First-principles data

(100)-oriented tetragonal In2AgAsSe2 surface [I-4m2], 10.7 Å film
functional: HISS+SOC
computed minimum direct band gap: 0.433 eV

(100)-oriented monoclinic IrFe2 surface [C2/m], 12.5 Å film
functional: HSE06
remark: doubtful: it includes the strain energy of another functional's geometry
specific surface energy: 2.6 J/m2

Au3Cu3Ga [P63/m], (0001) surface, 11.2 Å film
functional: PBEsol
specific surface energy: 1.1 J/m2

monoclinic Hf5YN6 [C2/m]
functional: HSEsol
electronic density of states near the Fermi level (within about 0.4 eV): 0.234 states/eV per atom

In2Ga2PSb3 [Amm2], neutral Sb-on-P antisite, 32-atom cell, from the pure elements
functional: SCAN
remark: doubtful: it includes the strain energy of another functional's geometry
formation energy: -0.1 eV

CsO [Cmce], (110) surface, 8.0 Å film
functional: r2SCAN+D4
computed minimum direct band gap: 1.516 eV

rhombohedral LaKSSe [R3m]
functional: PBEsol
elastic-constant Debye temperature T_D: 249.2 K

Zn5Ni2La, (010)-oriented slab, about 7 Å thick (on the ordered crystal's own axes), with Cd for the outermost Zn
functional: r2SCAN
remark: doubtful
electronic density of states near the Fermi level (within about 0.2 eV): 0.581 states/eV per atom

BaPbUCoO6 [F-43m]
functional: PBEsol
calculated density: 8.861 g cm⁻³
mean distance to the closest neighbouring atom: 2.203 Å
length of lattice vector a: 8.207 Å
average distance d_avg from Ba to the 12 nearest atoms: 2.902 Å
average distance d_avg from Pb to the 12 nearest atoms: 2.902 Å

Ti2Nb3Ge3 [P63/mcm], Mo substituting for Ti, 1 in 8
functional: r2SCAN
length of lattice vector a: 7.613 Å
lattice constant c: 5.182 Å
mean dopant–neighbour distance over the 8 closest atoms: 2.637 Å
volumetric strain based on volume per atom: -0.085 %

hexagonal Bi2ZnLa6 [P-62m]
functional: PBEsol
electronic density of states near the Fermi level (within about 0.2 eV): 1.352 states/eV per atom
G_H: 17.48 GPa
E_VRH: 46.83 GPa
elastic constant C11: 68.87 GPa
elastic constant C12: 34.69 GPa
elastic constant C13: 42.46 GPa

Cu2ZnHfS4 [P-42m]
functional: SevenNet-0 (machine-learned potential)
elastic constant C44: 25.39 GPa
ν_H: 0.375
v_L (polycrystal): 4.337 km s⁻¹
v_t (polycrystal): 1.940 km s⁻¹
elastic-constant Debye temperature T_D: 239.3 K